Calculated properties

TaCrGaC (space group P-3m1), substitutional selenium on the carbon site (Se_C) (next to 6 Cr), substitution level 1/8 by HSE06 → energy of substitution 2.52 eV
Ti4VN4(001) slab (space group I4/m), 6.3-Å-thick slab by PBEsol → surface energy 1.74 J/m²
RuPd2NiGe2 (space group P42/nmc) by PET-OMat-S (machine-learned potential) → shear modulus (VRH average) 37.41 GPa, Young's modulus (Voigt–Reuss–Hill average) 104.0 GPa, elastic tensor component C11 177.6 GPa, elastic tensor component C12 128.4 GPa, elastic tensor component C13 142.1 GPa, elastic tensor component C33 271.0 GPa
yttrium disilicide (space group P6/mmm), substitutional indium on the yttrium site (In_Y), substitution level 1/8 by AM05 → average DOS within approximately ±0.4 eV of the Fermi level 0.509 states/eV per atom
BeCd3S4 (space group P-43m), substitutional bismuth on the sulfur site (Bi_S), substitution level 1/16 by r2SCAN → energy of substitution 3.60 eV
ScZn2Ge (space group P4/mmm) by SOGGA → average DOS within approximately ±0.4 eV of the Fermi level 0.308 states/eV per atom
ordered GaP0.75As0.25 (space group P2221), substitutional germanium on the arsenic site (Ge_As), substitution level 1/4 by r2SCAN → energy of substitution 1.57 eV
NbMnNiAl (space group F-43m) by r2SCAN → cell volume per atom 13.2 Å^3/atom
CoPt3 (space group I4/mmm), substitutional zinc on the cobalt site (Zn_Co), substitution level 1/8 by vdW-DF2 (remark: doubtful: it includes the strain energy of another functional's geometry) → energy of substitution -0.71 eV
Ba2NbN3(001) slab (space group C2/c), 19.7-Å-thick slab by r²SCAN+D3(BJ) → electron affinity (EA) 1.54 eV
Zr3PtCu2Al3 (space group P-62m) by MACE-MPA-0 (machine-learned potential) → shear modulus (VRH average) 54.58 GPa, Young's modulus (Voigt–Reuss–Hill average) 141.3 GPa, elastic tensor component C11 172.7 GPa, elastic tensor component C12 69.44 GPa, elastic tensor component C13 95.72 GPa, elastic tensor component C33 169.1 GPa
Li10N3Br (space group P-6m2), neutral xenon interstitial (Xe_i), 28-atom simulation cell, with respect to the elemental phases by HSE06 → ΔE_f 3.92 eV